First-principles data

## CaFeB (space group P4/nmm)
r2SCAN+rVV10 results
wavelength (dip in reflectance): 570 nm
reflectance (dip in reflectance): 34 %

## TbCo2Si2 (space group I4/mmm)
r2SCAN meta-GGA results
wavelength (dip in reflectance): 500 nm
reflectance (dip in reflectance): 38 %